With rev-vdW-DF2//r²SCAN+rVV10, we obtain for MoO2Cl2 adsorbed on a full inhibitor layer of acetic acid (bound by AcOH + OH* → C2H3O2* + H2O; 3.4 per nm²), less one molecule per cell, on amorphous SiO2 surface with an OH density of 4.1 nm⁻² (simulation cell cross-section 1.45 nm²) (remark: not checked against measurements; one patch of a glass that a learned potential made; the slab has a lower form) a molecular ΔE_ads (negative for binding) of -0.63 eV.